Calculations on tetragonal AgLiRuSc3 (space group I4/mmm, No. 139) with MS-B86bl yield an electronic density of states near the Fermi level (within about 0.4 eV) of 0.750 states/eV per atom.

Calculations on In2BN2As (space group P3m1) with HSE06 yield an electronic density of states near the Fermi level (within about 0.4 eV) of 0.100 states/eV per atom.

Calculations on tetragonal Au2Zr8InMg (space group I4/mmm, No. 139) with optB88-vdW yield an electronic density of states near the Fermi level (within about 0.4 eV) of 0.890 states/eV per atom.

With PBEsol, we obtain for AlB2-type NbB2 (space group P6/mmm) an electronic density of states near the Fermi level (within about 0.4 eV) of 0.336 states/eV per atom, a polarization-averaged intraband plasma energy of 8.505 eV, a basal-plane Drude plasma energy ħω_p of 8.373 eV, a Drude plasma energy ħω_p along the c axis of 8.765 eV, a direction-averaged resistivity scaling figure of merit (ρ_0λ) of 6.045 10⁻¹⁶ Ω m² and a ρλ figure of merit for basal-plane transport of 6.160 10⁻¹⁶ Ω m².

Calculations on monoclinic Al6WNbNi4 (space group C2/m, No. 12) with HISS yield an electronic density of states near the Fermi level (within about 0.4 eV) of 0.339 states/eV per atom.

Calculations on orthorhombic SnNbTa2S8 (space group Pmm2, No. 25) with LDA yield an electronic density of states near the Fermi level (within about 0.4 eV) of 0.534 states/eV per atom.

Calculations on Ti4Rh3Au5 (space group C2/m) with HISS yield an electronic density of states near the Fermi level (within about 0.4 eV) of 0.579 states/eV per atom and an alloy formation enthalpy from the Cmmm parent compounds TiRh2 and TiAu2 of 105.3 meV per atom.

With PBEsol, we obtain for orthorhombic PtIrSr2Ge6 (space group Amm2, No. 38) an electronic density of states near the Fermi level (within about 0.4 eV) of 0.314 states/eV per atom, a VRH shear modulus G of 45.04 GPa, a Hill Young's modulus E_H of 116.4 GPa, a maximum phonon frequency at Γ (simulation cell) of 254.1 cm^-1, an alloy formation enthalpy from the I4mm parent compounds SrIrGe3 and SrPtGe3 of -5.621 meV per atom and a Poisson's ratio (Voigt–Reuss–Hill average) of 0.292.